First-principles data

With HSE06 on r²SCAN geometries, we obtain for an In atom (neighbours O at 2.07, 2.11, 2.15, 2.19, 2.28 and 2.54 Å; nearest metal Ga at 3.12 Å; 5.23 Å from the defect) at an O vacancy (charge +1; the missing O was bonded to 3 In; nearest metals In at 2.1 Å, In at 2.3 Å, In at 3.0 Å, Zn at 3.4 Å and Zn at 3.4 Å) in amorphous phase of In-Ga-Zn-O with 3:1:2 cation stoichiometry (remark: not checked against measurements; a learned potential made the glass; it may ionize in a larger cell; this method's Ga and In couplings were 30 to 70% too small in two measured radicals; the isotropic part lacks core polarization; this form is never the stable one in HSE06) an isotropic ¹¹⁵In HFCC of 84.7 MHz, a ¹¹⁵In HFCC (smallest-magnitude principal component) of 83.3 MHz, an intermediate-magnitude principal value of the ¹¹⁵In hyperfine tensor of 83.8 MHz and a ¹¹⁵In A-tensor principal value (largest by absolute value) of 87.0 MHz.
With LAK on r²SCAN geometries, we obtain for an In atom (neighbours O at 2.08, 2.09, 2.11, 2.17 and 2.28 Å; H at 2.02 Å; nearest metal Ga at 2.99 Å; 2.02 Å from the defect) at an O vacancy holding two H (charge +1; as two H on metals; the missing O was bonded to 3 In and 1 Zn; nearest metals Zn at 1.7 Å, In at 2.3 Å, In at 2.3 Å, In at 2.5 Å and Zn at 3.0 Å) in am-InGaZnO4 (remark: a learned potential made the glass; the structure isn't a minimum in HSE06; the isotropic part lacks core polarization; this form is never the stable one in HSE06) an isotropic ¹¹⁵In HFCC of -108 MHz, a ¹¹⁵In HFCC (smallest-magnitude principal component) of -83.0 MHz, an intermediate-magnitude principal value of the ¹¹⁵In hyperfine tensor of -118 MHz and a ¹¹⁵In A-tensor principal value (largest by absolute value) of -122 MHz.
With LAK on r²SCAN geometries, we obtain for an In atom (neighbours O at 2.05, 2.06, 2.18, 2.18 and 2.21 Å; nearest metal In at 2.98 Å; 5.21 Å from the defect) at an O vacancy (charge +1; the missing O was bonded to 2 In and 2 Zn; nearest metals Zn at 1.7 Å, In at 2.1 Å, In at 2.2 Å, Zn at 2.9 Å and Zn at 3.4 Å) in amorphous In-Ga-Zn oxide (In:Ga:Zn = 5:1:3) (remark: not checked against measurements; a learned potential made the glass; the structure isn't a minimum in HSE06; it may ionize in a larger cell; the isotropic part lacks core polarization; this form is never the stable one in HSE06) an isotropic ¹¹⁵In HFCC of 101 MHz, a ¹¹⁵In HFCC (smallest-magnitude principal component) of 97.0 MHz, an intermediate-magnitude principal value of the ¹¹⁵In hyperfine tensor of 98.0 MHz and a ¹¹⁵In A-tensor principal value (largest by absolute value) of 109 MHz.
With r2SCAN, we obtain for an In atom (neighbours O at 2.05, 2.13, 2.20 and 2.20 Å; nearest metal Zn at 3.18 Å; 3.45 Å from the defect) with the most spin in its sphere at an O vacancy holding one H (charge 0; as H on metal; the missing O was bonded to 2 In and 1 Zn; nearest metals Zn at 1.8 Å, In at 2.1 Å, In at 2.3 Å, In at 3.4 Å and Zn at 3.4 Å) in amorphous phase of In-Ga-Zn-O with 2:1:3 cation stoichiometry (remark: not checked against measurements; a learned potential made the glass; it may ionize in a larger cell; this method's Ga and In couplings were 30 to 70% too small in two measured radicals; the isotropic part lacks core polarization; this form is never the stable one in HSE06) an isotropic ¹¹⁵In HFCC of 1632 MHz, a ¹¹⁵In HFCC (smallest-magnitude principal component) of 1575 MHz, an intermediate-magnitude principal value of the ¹¹⁵In hyperfine tensor of 1579 MHz and a ¹¹⁵In A-tensor principal value (largest by absolute value) of 1741 MHz.
Calculations on an In atom (neighbours O at 2.09, 2.11, 2.15, 2.17 and 2.34 Å; nearest metal Ga at 3.04 Å; 4.83 Å from the defect) at an O vacancy holding two H (charge +1; as H2; the missing O was bonded to 1 In, 1 Ga and 1 Zn; nearest metals Ga at 2.0 Å, Zn at 2.0 Å, In at 2.9 Å, Ga at 3.1 Å and Ga at 3.2 Å) in amorphous phase of In-Ga-Zn-O with 1:2:1 cation stoichiometry with HSE06 on r²SCAN geometries (remark: not checked against measurements; a learned potential made the glass; this method's Ga and In couplings were 30 to 70% too small in two measured radicals; the isotropic part lacks core polarization; this form is never the stable one in HSE06) yield an isotropic ¹¹⁵In HFCC of 107 MHz, a ¹¹⁵In HFCC (smallest-magnitude principal component) of 105 MHz, an intermediate-magnitude principal value of the ¹¹⁵In hyperfine tensor of 106 MHz and a ¹¹⁵In A-tensor principal value (largest by absolute value) of 109 MHz.
With r2SCAN, we obtain for an In atom (neighbours O at 2.13, 2.14 and 2.15 Å; nearest metal Zn at 2.84 Å; 4.09 Å from the defect) with the most spin in its sphere at an O vacancy holding one H (charge 0; as H on metal; the missing O was bonded to 4 Zn; nearest metals Zn at 1.7 Å, Zn at 1.8 Å, Zn at 2.3 Å, Zn at 3.2 Å and Zn at 3.4 Å) in amorphous In-Zn mixed oxide with a molar In-to-Zn ratio of 1:2 (remark: not checked against measurements; a learned potential made the glass; this method's Ga and In couplings were 30 to 70% too small in two measured radicals; the isotropic part lacks core polarization; this form is never the stable one in HSE06) an isotropic ¹¹⁵In HFCC of 5342 MHz, a ¹¹⁵In HFCC (smallest-magnitude principal component) of 5254 MHz, an intermediate-magnitude principal value of the ¹¹⁵In hyperfine tensor of 5260 MHz and a ¹¹⁵In A-tensor principal value (largest by absolute value) of 5512 MHz.
With r2SCAN, we obtain for an In atom (neighbours O at 2.12, 2.12, 2.13, 2.19 and 2.27 Å; nearest metal In at 3.10 Å; 4.94 Å from the defect) at an O vacancy (charge +1; the missing O was bonded to 2 In, 1 Ga and 1 Zn; nearest metals Ga at 1.9 Å, In at 2.4 Å, In at 2.5 Å, Zn at 2.5 Å and In at 3.6 Å) in amorphous phase of In-Ga-Zn-O with 3:1:1 cation stoichiometry (remark: not checked against measurements; a learned potential made the glass; it may ionize in a larger cell; this method's Ga and In couplings were 30 to 70% too small in two measured radicals; the isotropic part lacks core polarization; this form is never the stable one in HSE06) an isotropic ¹¹⁵In HFCC of 276 MHz, a ¹¹⁵In HFCC (smallest-magnitude principal component) of 273 MHz, an intermediate-magnitude principal value of the ¹¹⁵In hyperfine tensor of 274 MHz and a ¹¹⁵In A-tensor principal value (largest by absolute value) of 280 MHz.
With r2SCAN, we obtain for an In atom (neighbours O at 2.07, 2.09, 2.11, 2.18 and 2.25 Å; nearest metal Ga at 3.08 Å; 4.05 Å from the defect) at an O vacancy (charge +1; the missing O was bonded to 1 In and 3 Ga; nearest metals In at 2.0 Å, Ga at 2.1 Å, Ga at 2.2 Å, Ga at 2.4 Å and Ga at 3.1 Å) in amorphous In-Ga mixed oxide with a molar In-to-Ga ratio of 1:2 (remark: not checked against measurements; a learned potential made the glass; this method's Ga and In couplings were 30 to 70% too small in two measured radicals; the isotropic part lacks core polarization; this form is never the stable one in HSE06) an isotropic ¹¹⁵In HFCC of 78.3 MHz, a ¹¹⁵In HFCC (smallest-magnitude principal component) of 77.6 MHz, an intermediate-magnitude principal value of the ¹¹⁵In hyperfine tensor of 77.7 MHz and a ¹¹⁵In A-tensor principal value (largest by absolute value) of 79.5 MHz.
Calculations on an In atom (neighbours O at 2.08, 2.11, 2.12, 2.14 and 2.18 Å; nearest metal Zn at 3.01 Å; 4.72 Å from the defect) at an O vacancy (charge +1; the missing O was bonded to 4 Zn; nearest metals Zn at 1.9 Å, Zn at 1.9 Å, Zn at 2.7 Å, Zn at 2.7 Å and Zn at 3.4 Å) in amorphous phase of In-Ga-Zn-O with 1:1:4 cation stoichiometry with r2SCAN (remark: not checked against measurements; a learned potential made the glass; it may ionize in a larger cell; this method's Ga and In couplings were 30 to 70% too small in two measured radicals; the isotropic part lacks core polarization; this form is never the stable one in HSE06) yield an isotropic ¹¹⁵In HFCC of 65.9 MHz, a ¹¹⁵In HFCC (smallest-magnitude principal component) of 64.8 MHz, an intermediate-magnitude principal value of the ¹¹⁵In hyperfine tensor of 65.8 MHz and a ¹¹⁵In A-tensor principal value (largest by absolute value) of 67.1 MHz.
With LAK on r²SCAN geometries, we obtain for an In atom (neighbours O at 2.11, 2.13, 2.15, 2.17 and 2.26 Å; nearest metal In at 3.16 Å; 4.7 Å from the defect) at an O vacancy (charge +1; the missing O was bonded to 3 In and 1 Ga; nearest metals In at 1.9 Å, In at 2.1 Å, Ga at 2.2 Å, In at 2.7 Å and Ga at 3.3 Å) in amorphous In-Ga oxide (In:Ga = 2:1) (remark: not checked against measurements; a learned potential made the glass; the isotropic part lacks core polarization; this form is never the stable one in HSE06) an isotropic ¹¹⁵In HFCC of 37.9 MHz, a ¹¹⁵In HFCC (smallest-magnitude principal component) of 36.4 MHz, an intermediate-magnitude principal value of the ¹¹⁵In hyperfine tensor of 36.5 MHz and a ¹¹⁵In A-tensor principal value (largest by absolute value) of 40.7 MHz.
Calculations on an In atom (neighbours O at 2.05, 2.11, 2.12, 2.15 and 2.28 Å; nearest metal Ga at 3.01 Å; 2.59 Å from the defect) at an O vacancy (charge +1; the missing O was bonded to 3 In and 1 Ga; nearest metals Ga at 1.9 Å, In at 2.3 Å, In at 2.6 Å, In at 2.6 Å and Ga at 3.2 Å) in amorphous phase of In-Ga-Zn-O with 1:4:1 cation stoichiometry with HSE06 on r²SCAN geometries (remark: not checked against measurements; a learned potential made the glass; this method's Ga and In couplings were 30 to 70% too small in two measured radicals; the isotropic part lacks core polarization; this form is never the stable one in HSE06) yield an isotropic ¹¹⁵In HFCC of 150 MHz, a ¹¹⁵In HFCC (smallest-magnitude principal component) of 144 MHz, an intermediate-magnitude principal value of the ¹¹⁵In hyperfine tensor of 147 MHz and a ¹¹⁵In A-tensor principal value (largest by absolute value) of 158 MHz.
With HSE06 on r²SCAN geometries, we obtain for an In atom (neighbours O at 2.06, 2.10, 2.10, 2.14 and 2.29 Å; nearest metal Ga at 3.06 Å; 5.05 Å from the defect) at an O vacancy (charge +1; the missing O was bonded to 4 In; nearest metals In at 2.2 Å, In at 2.3 Å, In at 2.5 Å, In at 2.7 Å and Ga at 3.3 Å) in amorphous phase of In-Ga-Zn-O with 4:1:1 cation stoichiometry (remark: not checked against measurements; a learned potential made the glass; it may ionize in a larger cell; this method's Ga and In couplings were 30 to 70% too small in two measured radicals; the isotropic part lacks core polarization; this form is never the stable one in HSE06) an isotropic ¹¹⁵In HFCC of 177 MHz, a ¹¹⁵In HFCC (smallest-magnitude principal component) of 173 MHz, an intermediate-magnitude principal value of the ¹¹⁵In hyperfine tensor of 173 MHz and a ¹¹⁵In A-tensor principal value (largest by absolute value) of 185 MHz.
With r2SCAN, we obtain for an In atom (neighbours O at 2.08, 2.12, 2.12, 2.14 and 2.57 Å; nearest metal Zn at 3.08 Å; 4.21 Å from the defect) at an O vacancy (charge +1; the missing O was bonded to 1 In, 1 Ga and 2 Zn; nearest metals Zn at 1.7 Å, Zn at 2.0 Å, In at 2.3 Å, Ga at 2.9 Å and Ga at 3.7 Å) in amorphous phase of In-Ga-Zn-O with 1:1:2 cation stoichiometry (remark: not checked against measurements; a learned potential made the glass; this method's Ga and In couplings were 30 to 70% too small in two measured radicals; the isotropic part lacks core polarization; this form is never the stable one in HSE06) an isotropic ¹¹⁵In HFCC of 83.9 MHz, a ¹¹⁵In HFCC (smallest-magnitude principal component) of 82.7 MHz, an intermediate-magnitude principal value of the ¹¹⁵In hyperfine tensor of 83.0 MHz and a ¹¹⁵In A-tensor principal value (largest by absolute value) of 85.9 MHz.
Calculations on an In atom (neighbours O at 2.07, 2.15, 2.16 and 2.44 Å; nearest metal Ga at 3.32 Å; 2.15 Å from the defect) with the most spin in its sphere at an O vacancy (charge +1; the missing O was bonded to 2 In and 1 Ga; nearest metals In at 2.1 Å, In at 2.3 Å, Ga at 3.3 Å, In at 3.4 Å and In at 3.6 Å) in amorphous In-Ga mixed oxide with a molar In-to-Ga ratio of 1:1 with HSE06 on r²SCAN geometries (remark: not checked against measurements; a learned potential made the glass; it may ionize in a larger cell; this method's Ga and In couplings were 30 to 70% too small in two measured radicals; the isotropic part lacks core polarization; this form is never the stable one in HSE06) yield an isotropic ¹¹⁵In HFCC of 5054 MHz, a ¹¹⁵In HFCC (smallest-magnitude principal component) of 4984 MHz, an intermediate-magnitude principal value of the ¹¹⁵In hyperfine tensor of 4987 MHz and a ¹¹⁵In A-tensor principal value (largest by absolute value) of 5190 MHz.
With r2SCAN, we obtain for an In atom (neighbours O at 2.11, 2.12, 2.12, 2.14 and 2.33 Å; nearest metal In at 3.19 Å; 3.94 Å from the defect) at an O vacancy holding one H (charge 0; as H on metal; the missing O was bonded to 3 In; nearest metals In at 2.1 Å, In at 2.5 Å, In at 2.5 Å, In at 3.3 Å and In at 3.6 Å) in amorphous In2O3 (remark: not checked against measurements; a learned potential made the glass; it may ionize in a larger cell; this method's Ga and In couplings were 30 to 70% too small in two measured radicals; the isotropic part lacks core polarization; this form is never the stable one in HSE06) an isotropic ¹¹⁵In HFCC of 64.3 MHz, a ¹¹⁵In HFCC (smallest-magnitude principal component) of 54.6 MHz, an intermediate-magnitude principal value of the ¹¹⁵In hyperfine tensor of 56.0 MHz and a ¹¹⁵In A-tensor principal value (largest by absolute value) of 82.3 MHz.
Calculations on an In atom (neighbours O at 2.12, 2.14, 2.15 and 2.23 Å; nearest metal Zn at 3.12 Å; 2.04 Å from the defect) with the most spin in its sphere at an O vacancy (charge +1; the missing O was bonded to 2 In and 1 Zn; nearest metals Zn at 2.0 Å, In at 2.0 Å, In at 2.0 Å, In at 3.6 Å and Zn at 3.6 Å) in amorphous In-Zn mixed oxide with a molar In-to-Zn ratio of 2:1 with r2SCAN (remark: not checked against measurements; a learned potential made the glass; the structure isn't a minimum in HSE06; it may ionize in a larger cell; this method's Ga and In couplings were 30 to 70% too small in two measured radicals; the isotropic part lacks core polarization; this form is never the stable one in HSE06) yield an isotropic ¹¹⁵In HFCC of 4033 MHz, a ¹¹⁵In HFCC (smallest-magnitude principal component) of 3946 MHz, an intermediate-magnitude principal value of the ¹¹⁵In hyperfine tensor of 3949 MHz and a ¹¹⁵In A-tensor principal value (largest by absolute value) of 4205 MHz.
With r2SCAN, we obtain for an In atom (neighbours O at 2.04, 2.04, 2.06 and 2.07 Å; nearest metal Ga at 3.26 Å; 4.85 Å from the defect) at an O vacancy (charge +1; the missing O was bonded to 1 In, 1 Ga and 1 Zn; nearest metals Ga at 1.9 Å, Zn at 2.4 Å, In at 2.5 Å, Zn at 2.9 Å and In at 3.5 Å) in amorphous phase of In-Ga-Zn-O with 4:2:3 cation stoichiometry (remark: not checked against measurements; a learned potential made the glass; it may ionize in a larger cell; this method's Ga and In couplings were 30 to 70% too small in two measured radicals; the isotropic part lacks core polarization; this form is never the stable one in HSE06) an isotropic ¹¹⁵In HFCC of 187 MHz, a ¹¹⁵In HFCC (smallest-magnitude principal component) of 185 MHz, an intermediate-magnitude principal value of the ¹¹⁵In hyperfine tensor of 185 MHz and a ¹¹⁵In A-tensor principal value (largest by absolute value) of 192 MHz.
With r2SCAN, we obtain for an In atom (neighbours O at 2.04, 2.05, 2.07 and 2.17 Å; nearest metal Zn at 2.92 Å; 2.27 Å from the defect) at an O vacancy (charge +1; the missing O was bonded to 1 In and 2 Zn; nearest metals Zn at 1.9 Å, Zn at 1.9 Å, In at 2.3 Å, Zn at 2.8 Å and Zn at 3.1 Å) in amorphous phase of In-Ga-Zn-O with 5:1:6 cation stoichiometry (remark: not checked against measurements; a learned potential made the glass; it may ionize in a larger cell; this method's Ga and In couplings were 30 to 70% too small in two measured radicals; the isotropic part lacks core polarization; this form is never the stable one in HSE06) an isotropic ¹¹⁵In HFCC of 208 MHz, a ¹¹⁵In HFCC (smallest-magnitude principal component) of 196 MHz, an intermediate-magnitude principal value of the ¹¹⁵In hyperfine tensor of 198 MHz and a ¹¹⁵In A-tensor principal value (largest by absolute value) of 230 MHz.
Calculations on an In atom (neighbours O at 2.02, 2.03, 2.14 and 2.22 Å; nearest metal Zn at 2.97 Å; 2.06 Å from the defect) at an O vacancy (charge +1; the missing O was bonded to 1 In, 1 Ga and 1 Zn; nearest metals Ga at 1.7 Å, Zn at 1.9 Å, In at 2.1 Å, Zn at 3.3 Å and In at 3.4 Å) in amorphous phase of In-Ga-Zn-O with 2:1:2 cation stoichiometry with r2SCAN (remark: not checked against measurements; a learned potential made the glass; this method's Ga and In couplings were 30 to 70% too small in two measured radicals; the isotropic part lacks core polarization; this form is never the stable one in HSE06) yield an isotropic ¹¹⁵In HFCC of 518 MHz, a ¹¹⁵In HFCC (smallest-magnitude principal component) of 485 MHz, an intermediate-magnitude principal value of the ¹¹⁵In hyperfine tensor of 486 MHz and a ¹¹⁵In A-tensor principal value (largest by absolute value) of 585 MHz.
With r2SCAN, we obtain for an In atom (neighbours O at 2.06, 2.13, 2.16, 2.20, 2.30 and 2.32 Å; nearest metal Ga at 3.04 Å; 4.37 Å from the defect) at an O vacancy (charge +1; the missing O was bonded to 1 In and 2 Ga; nearest metals Ga at 1.7 Å, In at 2.1 Å, Ga at 2.4 Å, Ga at 2.7 Å and Ga at 3.5 Å) in amorphous In-Ga mixed oxide with a molar In-to-Ga ratio of 3:1 (remark: not checked against measurements; a learned potential made the glass; this method's Ga and In couplings were 30 to 70% too small in two measured radicals; the isotropic part lacks core polarization; this form is never the stable one in HSE06) an isotropic ¹¹⁵In HFCC of 82.5 MHz, a ¹¹⁵In HFCC (smallest-magnitude principal component) of 81.6 MHz, an intermediate-magnitude principal value of the ¹¹⁵In hyperfine tensor of 82.1 MHz and a ¹¹⁵In A-tensor principal value (largest by absolute value) of 83.7 MHz.
With LAK on r²SCAN geometries, we obtain for an In atom (neighbours O at 2.13, 2.16, 2.16 and 2.26 Å; H at 2.32 Å; nearest metal In at 3.20 Å; 2.0 Å from the defect) at an O vacancy holding one H (charge 0; as H on metal; the missing O was bonded to 3 In; nearest metals In at 2.0 Å, In at 2.3 Å, In at 2.5 Å, In at 3.0 Å and In at 3.5 Å) in amorphous phase of In-Ga-Zn-O with 3:2:1 cation stoichiometry (remark: not checked against measurements; a learned potential made the glass; it may ionize in a larger cell; the isotropic part lacks core polarization; this form is never the stable one in HSE06) an isotropic ¹¹⁵In HFCC of 1541 MHz, a ¹¹⁵In HFCC (smallest-magnitude principal component) of 1500 MHz, an intermediate-magnitude principal value of the ¹¹⁵In hyperfine tensor of 1506 MHz and a ¹¹⁵In A-tensor principal value (largest by absolute value) of 1616 MHz.
With LAK on r²SCAN geometries, we obtain for an In atom (neighbours O at 2.08, 2.10, 2.12 and 2.14 Å; nearest metal Ga at 2.99 Å; 1.84 Å from the defect) at an O vacancy holding one H (charge 0; as H on metal; the missing O was bonded to 3 In and 1 Zn; nearest metals Ga at 1.7 Å, In at 1.8 Å, In at 2.3 Å, Zn at 2.9 Å and In at 3.6 Å) in amorphous phase of In-Ga-Zn-O with 2:1:1 cation stoichiometry (remark: not checked against measurements; a learned potential made the glass; the isotropic part lacks core polarization; this form is never the stable one in HSE06) an isotropic ¹¹⁵In HFCC of 451 MHz, a ¹¹⁵In HFCC (smallest-magnitude principal component) of 423 MHz, an intermediate-magnitude principal value of the ¹¹⁵In hyperfine tensor of 426 MHz and a ¹¹⁵In A-tensor principal value (largest by absolute value) of 504 MHz.
With r2SCAN, we obtain for an In atom (neighbours O at 2.00, 2.08, 2.08, 2.09 and 2.64 Å; nearest metal Ga at 3.10 Å; 6.16 Å from the defect) at an O vacancy (charge +1; the missing O was bonded to 3 Ga; nearest metals Ga at 1.7 Å, Ga at 2.7 Å, Ga at 2.7 Å, Ga at 3.2 Å and Ga at 3.3 Å) in amorphous In-Ga oxide (In:Ga = 1:5) (remark: not checked against measurements; a learned potential made the glass; this method's Ga and In couplings were 30 to 70% too small in two measured radicals; the isotropic part lacks core polarization; this form is never the stable one in HSE06) an isotropic ¹¹⁵In HFCC of 38.8 MHz, a ¹¹⁵In HFCC (smallest-magnitude principal component) of 38.5 MHz, an intermediate-magnitude principal value of the ¹¹⁵In hyperfine tensor of 38.8 MHz and a ¹¹⁵In A-tensor principal value (largest by absolute value) of 39.0 MHz.
Calculations on an In atom (neighbours O at 2.05, 2.07, 2.12, 2.28 and 2.29 Å; nearest metal Zn at 3.07 Å; 4.7 Å from the defect) at an O vacancy (charge +1; the missing O was bonded to 4 Zn; nearest metals Zn at 1.7 Å, Zn at 2.0 Å, Zn at 2.4 Å, Zn at 2.5 Å and Zn at 3.4 Å) in amorphous In-Zn mixed oxide with a molar In-to-Zn ratio of 1:3 with LAK on r²SCAN geometries (remark: not checked against measurements; a learned potential made the glass; the isotropic part lacks core polarization; this form is never the stable one in HSE06) yield an isotropic ¹¹⁵In HFCC of 122 MHz, a ¹¹⁵In HFCC (smallest-magnitude principal component) of 117 MHz, an intermediate-magnitude principal value of the ¹¹⁵In hyperfine tensor of 118 MHz and a ¹¹⁵In A-tensor principal value (largest by absolute value) of 130 MHz.
With LAK on r²SCAN geometries, we obtain for an In atom (neighbours O at 2.07, 2.13, 2.16, 2.29, 2.34, 2.35 and 2.63 Å; nearest metal In at 3.20 Å; 5.88 Å from the defect) at an O vacancy (charge +1; the missing O was bonded to 2 In, 1 Ga and 1 Zn; nearest metals Zn at 1.6 Å, In at 1.9 Å, In at 2.4 Å, Ga at 2.6 Å and Ga at 3.7 Å) in amorphous In-Ga-Zn oxide (In:Ga:Zn = 2:3:1) (remark: not checked against measurements; a learned potential made the glass; it may ionize in a larger cell; the isotropic part lacks core polarization; this form is never the stable one in HSE06) an isotropic ¹¹⁵In HFCC of 62.8 MHz, a ¹¹⁵In HFCC (smallest-magnitude principal component) of 61.8 MHz, an intermediate-magnitude principal value of the ¹¹⁵In hyperfine tensor of 61.8 MHz and a ¹¹⁵In A-tensor principal value (largest by absolute value) of 64.8 MHz.
With r2SCAN, we obtain for an In atom (neighbours O at 2.09, 2.11 and 2.27 Å; nearest metal In at 3.20 Å; 2.19 Å from the defect) with the most spin in its sphere at an O vacancy (charge +1; the missing O was bonded to 3 In and 1 Zn; nearest metals In at 2.2 Å, In at 2.2 Å, Zn at 2.7 Å, In at 2.8 Å and Zn at 3.7 Å) in amorphous phase of In-Ga-Zn-O with 10:1:1 cation stoichiometry (remark: not checked against measurements; a learned potential made the glass; this method's Ga and In couplings were 30 to 70% too small in two measured radicals; the isotropic part lacks core polarization; this form is never the stable one in HSE06) an isotropic ¹¹⁵In HFCC of 4510 MHz, a ¹¹⁵In HFCC (smallest-magnitude principal component) of 4423 MHz, an intermediate-magnitude principal value of the ¹¹⁵In hyperfine tensor of 4424 MHz and a ¹¹⁵In A-tensor principal value (largest by absolute value) of 4681 MHz.
Calculations on an In atom (neighbours O at 2.10, 2.16, 2.17, 2.20, 2.25 and 2.39 Å; nearest metal In at 3.01 Å; 2.65 Å from the defect) at interstitial H (charge 0; as H on metal; nearest metals Zn at 1.7 Å, In at 2.2 Å, Zn at 2.3 Å, In at 2.6 Å and Zn at 2.9 Å) in amorphous In-Zn mixed oxide with a molar In-to-Zn ratio of 1:1 with r2SCAN (remark: a learned potential made the glass; the structure isn't a minimum in HSE06; this method's Ga and In couplings were 30 to 70% too small in two measured radicals; the isotropic part lacks core polarization; this form is never the stable one in HSE06) yield an isotropic ¹¹⁵In HFCC of -74.6 MHz, a ¹¹⁵In HFCC (smallest-magnitude principal component) of -72.7 MHz, an intermediate-magnitude principal value of the ¹¹⁵In hyperfine tensor of -74.2 MHz and a ¹¹⁵In A-tensor principal value (largest by absolute value) of -76.9 MHz.